DFT results

Q: What does PET-OMat-S (machine-learned potential) give for tetragonal CsAuBr₃ perovskite(100) (I4/mmm) (11.5 Å thick)?
A: The surface energy is 0.06 J/m2.

Task: estimate the HISS result for Cu₄Ni₂InSn (Imma) (remark: doubtful: it includes the strain energy of another functional's geometry).
Answer: energy of mixing from Cu2NiSn and Cu2NiIn in the P4/nmm structure -7.890 meV/atom

Q: What does PBEsol+DMFT give for CoPdNi₂(112̄0) (R3m) (3.8 Å thick)?
A: The largest lasting moment of a d shell in the paramagnet is 1.670 μB, the largest instantaneous moment of a d shell is 1.908 μB and the mass enhancement of the quasiparticles is 4.319.

Q: What does HISS give for a two-dimensional structure of In₂SiS₂Se (P1̄) (2 layers thick) (remark: doubtful)?
A: The mean electron mass is 0.98 m_e.

Task: estimate the PET-OMat-S (machine-learned potential) result for NiMoO₄ (Cmcm).
Answer: shear modulus (Hill average) 40.46 GPa, Young's modulus (Hill average) 100.5 GPa, Poisson's ratio (Hill average) 0.242, longitudinal speed of sound in a polycrystal 5.098 km/s, transverse speed of sound in a polycrystal 2.973 km/s and elastic Debye temperature 415.2 K

Task: estimate the HSE06 hybrid DFT result for a neutral Bi_Pd center (site 5 of 5) in Pd₁₄AuBi (P4/mmm) (32-atom cell, chemical potentials of the pure elements) (remark: doubtful: it includes the strain energy of another functional's geometry).
Answer: defect formation energy -1.50 eV

Task: estimate the HSE06 hybrid DFT result for a neutral V_Ge center in AgAlGeSe₄ (I4̄) (supercell of 35 atoms).
Answer: calculated widest gap near the Fermi level 2.174 eV and calculated gap between filled and empty levels 2.174 eV
Experimentally, undoped AgAlGeSe4 (phase not stated) has an optical gap of 2.02 eV (298 K).

Task: estimate the HSE06 hybrid DFT result for GaB₂P₃(100) (Imm2) (6.7 Å thick).
Answer: surface energy 1.20 J/m2

Q: What does HSE06 hybrid DFT give for an Ag_As center in Cu₃AsS₄ (P4̄3m) (1 of 4 replaced)?
A: The density of states within about 0.4 eV of the Fermi level is 0.329 states/eV per atom.

Q: What does PET-MAD-S 1.6 (machine-learned potential) give for WTa₂Nb₄ (C2/m)?
A: The energy of formation is -0.02 eV/atom.

Q: What does LAK give for Ba₂ZrTaO₆ (Fm3̄m) (remark: doubtful: it includes the strain energy of another functional's geometry)?
A: The energy of formation is -3.43 eV/atom.

Q: What does rVV10 give for an In_Sb center (site 2 of 2) in GeSb₂Te₄ (R3m) (1 of 8 replaced)?
A: The substitution energy is -0.36 eV.